Calculated properties

ωB97X-D3(BJ) gives the homogeneous gas-phase protolytic reaction between SiHCl3 and CH3OH producing SiHCl2OCH3 and HCl a Si–Cl interatomic distance for the bond that reacts in the first reactant of 2.03 Å, a Si–Cl Mayer bond order in the first reactant (reacting bond) of 1.22, a q_Hirshfeld(Si) in the first reactant of 0.35 e, a reacting H-O bond distance in reactant 2 of 0.96 Å and a H–O Mayer bond order in the second reactant (reacting bond) of 0.98. ωB97X-D3(BJ) predicts that the transition state of the gas-phase ligand exchange HfCl4 + SiH2Cl2 → HfHCl3 + SiHCl3 (singlet path, step 1 of 2) has a distance between the Si and Cl atoms that become bonded in the reaction of 2.30 Å and a Mayer bond order of the Si–Cl bond formed in the reaction of 0.74. ωB97X-D3(BJ) predicts that the transition state of the gas-phase oxidative addition Rh(C2H4)(acac) + SiH2Cl2 → Rh(SiH2Cl)(C2H4)(acac)Cl (singlet path; acac: acetylacetonate) has a bond-breaking Si···Cl distance of 2.14 Å, a bond order (Mayer) of the Si–Cl bond undergoing cleavage of 0.88, a length of the forming Rh–Si bond of 2.56 Å, a Mayer bond order of the forming Rh-Si bond of 0.47, a length of the forming Rh–Cl bond of 2.37 Å and a Mayer bond order of the forming Rh-Cl bond of 0.52. B3LYP-D4/C-PCM gives the transition state in the aqueous cleavage of the Si-Cl bond of Si(OSiH3)2(OH)-Cl (a cluster model of SiO2 with leftover Cl) by HF2⁻ (3 further explicit waters, etchant at 1 mol/L, direct path with no adduct; at this point: Si-F forms and Si-Cl breaks) a r(Si–Cl_leaving) of 2.182 Å, a magnitude of the imaginary wavenumber of 163 cm⁻¹, a length of the forming Si–F bond of 2.239 Å and a ∠(incoming group···central atom–leaving group) of 177 degrees. ωB97X-D3(BJ) gives the RuCl2(CO)3 + Si2H6 → RuHCl(CO)3 + SiH3SiH2Cl TS (ligand exchange, gas phase) (singlet path) a length of the forming Si–Cl bond of 2.34 Å and a Mayer bond order of the forming Si-Cl bond of 0.63.